Calculated properties

Na3PSe4 (space group P-421c); PBEsol; volume: 23.7 Å³ per atom